With r2SCAN+rVV10, we obtain for (NH₃OH)₂SiF₆·2H₂O (C2/c) a nitrogen 2p occupation number per atom of 3.6, a normalized first moment of the occupied N 2p projected density of states about the VBM of -6.68 eV, a hydrogen 1s occupation number per atom of 0.4, a normalized first moment of the occupied H 1s projected density of states about the VBM of -6.34 eV, a silicon 3p occupation number per atom of 0.6 and a normalized first moment of the occupied Si 3p projected density of states about the VBM of -4.79 eV.
Calculations on CaAlCmO4 (I4mm) with r²SCAN yield an oxygen 2p occupation number per atom of 5.1 and a normalized first moment of the occupied O 2p projected density of states about the VBM of -2.61 eV.
With r2SCAN+U, we obtain for Zn2Ni3O8 (P63mc) a zinc 3d occupation number per atom of 9.9, a normalized first moment of the occupied Zn 3d projected density of states about the VBM of -4.79 eV, a nickel 3d occupation number per atom of 8.0, a normalized first moment of the occupied Ni 3d projected density of states about the VBM of -4.23 eV, an oxygen 2p occupation number per atom of 5.0 and a normalized first moment of the occupied O 2p projected density of states about the VBM of -3.58 eV.
Calculations on AgAuZn4 (F-43m) with r²SCAN yield a silver 4d occupation number per atom of 9.9, a normalized first moment of the occupied Ag 4d projected density of states about EF of -5.09 eV, a gold 5d occupation number per atom of 9.8, a normalized first moment of the occupied Au 5d projected density of states about EF of -4.85 eV, a zinc 3d occupation number per atom of 10 and a normalized first moment of the occupied Zn 3d projected density of states about EF of -8.14 eV.
With r2SCAN+rVV10, we obtain for C₆H₁₈N₄O₇S₂ (P-1) a carbon 2p occupation number per atom of 3.1, a normalized first moment of the occupied C 2p projected density of states about the VBM of -5.52 eV, a hydrogen 1s occupation number per atom of 0.6, a normalized first moment of the occupied H 1s projected density of states about the VBM of -5.62 eV, an oxygen 2p occupation number per atom of 4.6 and a normalized first moment of the occupied O 2p projected density of states about the VBM of -3.98 eV.
With r2SCAN+rVV10, we obtain for K₂PbI₄ (Cmmm) a potassium 3p occupation number per atom of 6.0, a normalized first moment of the occupied K 3p projected density of states about the VBM of -12.60 eV, a lead 6s occupation number per atom of 2.0, a normalized first moment of the occupied Pb 6s projected density of states about the VBM of -6.58 eV, a lead 6p occupation number per atom of 1.6 and an iodine 5p occupation number per atom of 5.5.
With r²SCAN, we obtain for Sr₂Ca₆IrAu (Fm-3m) an iridium 5d occupation number per atom of 9.0, a normalized first moment of the occupied Ir 5d projected density of states about EF of -2.01 eV, a gold 5d occupation number per atom of 9.9 and a normalized first moment of the occupied Au 5d projected density of states about EF of -4.88 eV.
Calculations on ScPdAg2 (Pmmn) with r²SCAN yield a scandium 3d occupation number per atom of 1.8, a normalized first moment of the occupied Sc 3d projected density of states about EF of -2.34 eV, a palladium 4d occupation number per atom of 9.4, a normalized first moment of the occupied Pd 4d projected density of states about EF of -3.11 eV, a silver 4d occupation number per atom of 9.8 and a normalized first moment of the occupied Ag 4d projected density of states about EF of -5.16 eV.
Calculations on NiSi₆₄ (R-3m) with r²SCAN yield a nickel 3d occupation number per atom of 9.1, a normalized first moment of the occupied Ni 3d projected density of states about the VBM of -1.80 eV, a silicon 3p occupation number per atom of 2.8 and a normalized first moment of the occupied Si 3p projected density of states about the VBM of -3.88 eV.
With r²SCAN, we obtain for K₃ErSi₂O₇ (P6₃/mcm) an oxygen 2p occupation number per atom of 5.2 and a normalized first moment of the occupied O 2p projected density of states about the VBM of -2.15 eV.
With r²SCAN, we obtain for ScTi₂N₂ (Immm) a scandium 3d occupation number per atom of 1.8, a normalized first moment of the occupied Sc 3d projected density of states about EF of -2.20 eV, a titanium 3d occupation number per atom of 2.6, a normalized first moment of the occupied Ti 3d projected density of states about EF of -2.58 eV, a nitrogen 2p occupation number per atom of 4.2 and a normalized first moment of the occupied N 2p projected density of states about EF of -4.95 eV.
Calculations on C₁₆H₁₂O₅S (P-1) with r2SCAN+rVV10 yield a carbon 2p occupation number per atom of 2.7, a normalized first moment of the occupied C 2p projected density of states about the VBM of -5.63 eV, a hydrogen 1s occupation number per atom of 0.7, a normalized first moment of the occupied H 1s projected density of states about the VBM of -6.32 eV, an oxygen 2p occupation number per atom of 4.4 and a normalized first moment of the occupied O 2p projected density of states about the VBM of -5.05 eV.
Calculations on Y₃Pt₃Si₂ (Pnma) with r²SCAN yield an yttrium 4d occupation number per atom of 2.0, a normalized first moment of the occupied Y 4d projected density of states about EF of -2.75 eV, a platinum 5d occupation number per atom of 8.9, a normalized first moment of the occupied Pt 5d projected density of states about EF of -4.12 eV, a silicon 3p occupation number per atom of 3.0 and a normalized first moment of the occupied Si 3p projected density of states about EF of -3.92 eV.
With r²SCAN, we obtain for ZrTa₄Mo₅ (P4/mmm) a zirconium 4d occupation number per atom of 3.1, a normalized first moment of the occupied Zr 4d projected density of states about EF of -1.62 eV, a tantalum 5d occupation number per atom of 3.9, a normalized first moment of the occupied Ta 5d projected density of states about EF of -2.03 eV, a molybdenum 4d occupation number per atom of 5.3 and a normalized first moment of the occupied Mo 4d projected density of states about EF of -1.86 eV.
Calculations on BiFe(BO₃)₂ (R-3) with r2SCAN+U yield a bismuth 6s occupation number per atom of 1.9, a normalized first moment of the occupied Bi 6s projected density of states about the VBM of -8.39 eV, a bismuth 6p occupation number per atom of 1.2, a normalized first moment of the occupied Bi 6p projected density of states about the VBM of -4.40 eV, an iron 3d occupation number per atom of 5.6 and a normalized first moment of the occupied Fe 3d projected density of states about the VBM of -6.22 eV.
Calculations on YNiCu₂ (Cmcm) with r²SCAN yield an yttrium 4d occupation number per atom of 2.3, a normalized first moment of the occupied Y 4d projected density of states about EF of -2.62 eV, a nickel 3d occupation number per atom of 9.0, a normalized first moment of the occupied Ni 3d projected density of states about EF of -1.70 eV, a copper 3d occupation number per atom of 9.7 and a normalized first moment of the occupied Cu 3d projected density of states about EF of -3.13 eV.